Calculated properties

* AuBi3O6 (space group P2/m): PBEsol formation enthalpy -1.01 eV atom⁻¹
* Mg3ScAg4 (space group P4/mmm): r²SCAN+D3(BJ)-ATM formation enthalpy -0.22 eV atom⁻¹